Calculated properties

crystal, space group, case, functional, result
rhombohedral Cu3 Ni2 Ru2, R3m, -, r²SCAN, atomic volume 11.9 Å^3/atom
tetragonal Cu1 Mg3 Sc4(110) slab, P4/mmm, 4.6 Å film, r2SCAN+D3(BJ), average DOS within approximately ±0.2 eV of the Fermi level 0.901 states/eV per atom
tetragonal Cu2 Hf1 Si4 Ti1, P4mm, -, r²SCAN, atomic volume 14.3 Å^3/atom
trigonal C1 N3 Nb3 Zr1, P3m1, "point defect P_{N} (site 1 of 3), 1 in 12", HSE06, average DOS within approximately ±0.4 eV of the Fermi level 0.306 states/eV per atom